Simulation summary

r2SCAN+rVV10 predicts that InMe3 adsorbed on β-Si3N4(0001) with 6.0 NH2 and 6.0 NH per nm² (associative (non-dissociative) adsorption at 0.67 nm⁻²) has a d_min(In_ads-N_surf) of 2.37 Å and a largest In-C bond length change upon adsorption of 0.026 Å.